| Crystal | System | Method | Remark | Initial mean ICOHP of the O–Zn back bonds that survive modification, for surface O that ends up lifted and bonded to 2 added H [eV] | ICOHP on the modified surface averaged over the intact backbonds to Zn neighbors of a raised surface O bearing 2 added H [eV] |
|---|---|---|---|---|---|
| reconstructed fluorinated wurtzite ZnO(10-10) surface bearing F, after adsorption of 1.5 HF molecules per nm² | 1.34 nm² cell | r2SCAN+rVV10 | a rebuilt layer, which a real surface needn't reach; from a provisional projection | -1.83 | -1.15 |